Computed values

| Compound | Symmetry | Functional | Remark | Result |
|---|---|---|---|---|
| ordered Ga0.25Al0.5In0.25As0.5P0.25Sb0.25 | Pm | DFT (PBEsol) | - | Voigt–Reuss–Hill shear modulus 33.20 GPa; E_VRH 84.69 GPa; highest Γ-point phonon frequency of the simulation cell 402.1 cm^-1; ΔE_mix vs. Pm GaAl3As2PSb and Pm GaIn3As2PSb 0.043 meV/atom; Poisson's ratio (Voigt–Reuss–Hill average) 0.276; calculated Vickers hardness (empirical relation) 5.012 GPa |
| ordered CsCd0.5Zn0.5P | P-6m2 | PET-OMat-S (machine-learned potential) | - | Voigt–Reuss–Hill shear modulus 17.05 GPa; E_VRH 42.69 GPa; elastic tensor component C11 70.77 GPa; elastic tensor component C12 24.85 GPa; elastic tensor component C13 9.73 GPa; elastic tensor component C33 42.07 GPa |
| NiCuAs (nickel copper arsenide) | P4/nmm | SevenNet-l3i5 (machine-learned potential) | doubtful: it relaxed to a cell whose proportions differ from the given one's by over 8% | Voigt–Reuss–Hill shear modulus 23.41 GPa; E_VRH 66.35 GPa; elastic tensor component C11 159.0 GPa; elastic tensor component C12 87.19 GPa; elastic tensor component C13 129.7 GPa; elastic tensor component C33 284.9 GPa |
| intermetallic WMo2Al | Ama2 | EAM (force field) | - | Voigt–Reuss–Hill shear modulus 108.2 GPa; E_VRH 283.4 GPa; Poisson's ratio (Voigt–Reuss–Hill average) 0.310; polycrystalline longitudinal sound velocity 6.224 km s⁻¹; aggregate shear-wave velocity VS 3.268 km s⁻¹; Debye temperature derived from elastic moduli 427.4 K |
| RbCdYBr3Cl3 | P1 | PET-MAD-S 1.6 (machine-learned potential) | - | Voigt–Reuss–Hill shear modulus 5.22 GPa; E_VRH 13.82 GPa; highest Γ-point phonon frequency of the simulation cell 255.4 cm^-1; ΔE_mix vs. P312 RbCdYBr6 and P312 RbCdYCl6 -2.617 meV/atom; Poisson's ratio (Voigt–Reuss–Hill average) 0.324; polycrystalline longitudinal sound velocity 2.463 km s⁻¹ |
| Gd3C (gadolinium carbide) | Immm | PET-OMat-S (machine-learned potential) | - | Voigt–Reuss–Hill shear modulus 23.60 GPa; E_VRH 59.87 GPa; Poisson's ratio (Voigt–Reuss–Hill average) 0.268; polycrystalline longitudinal sound velocity 3.126 km s⁻¹; aggregate shear-wave velocity VS 1.760 km s⁻¹; Debye temperature derived from elastic moduli 195.9 K |
| Ca2SnPtO6 (calcium tin platinum oxide) | C2/m | PET-OMAD-S (machine-learned potential) | - | Voigt–Reuss–Hill shear modulus 70.12 GPa; E_VRH 181.0 GPa; highest Γ-point phonon frequency of the simulation cell 667.8 cm^-1; ΔE_mix vs. Cmcm CaPtO3 and Cmcm CaSnO3 15.32 meV/atom; Poisson's ratio (Voigt–Reuss–Hill average) 0.291; polycrystalline longitudinal sound velocity 5.855 km s⁻¹ |
| K2Li4BiAs (potassium lithium bismuth arsenide) | Pmm2 | PET-OMat-S (machine-learned potential) | - | Voigt–Reuss–Hill shear modulus 11.88 GPa; E_VRH 28.84 GPa; highest Γ-point phonon frequency of the simulation cell 408.8 cm^-1; ΔE_mix vs. Pmmn KLi2Bi and Pmmn KLi2As 11.40 meV/atom; Poisson's ratio (Voigt–Reuss–Hill average) 0.214; polycrystalline longitudinal sound velocity 3.283 km s⁻¹ |